Simulation summary

formula  system  method  remark  specific resistance for spin-up electrons [fΩ m²]  spin-down specific resistance [fΩ m²]
Co segregated at the fcc Cu Σ5 (210)[001] symmetric tilt GB  substitutional (Cu replaced), solute loading 1.17 atoms per nm²  PBEsol + Landauer transport  the same calculation in r2SCAN missed its lab check on pure metals' clean boundaries; the solute hardly binds there; the solute's site lies off the boundary plane; the functionals differ widely on the added resistance; what a magnetic solute adds depends strongly on the functional; may not be converged  0.302  0.765